Calculated properties

[r2SCAN + spin-orbit coupling] ZnWN2 in P63/mmc, electrons (remark: The undoped crystal's own electrons and holes change the coefficient by 10 μV/K or more up to 10¹⁸ per cm³ at 600 K and up to 10¹⁹ at 900 K, and the second set's often at heavier doping and lower temperature too. Those values hang on the gap, and on giving electrons and holes the same relaxation time. r2SCAN usually makes a gap too narrow. HSE06 gives these bands a gap of 0.95 eV): (S²σ/τ)_max at room temperature = 17 ×10¹⁰ W/(m K² s), (S²σ/τ)_max at T = 600 K = 48 ×10¹⁰ W/(m K² s), (S²σ/τ)_max at T = 900 K = 82 ×10¹⁰ W/(m K² s)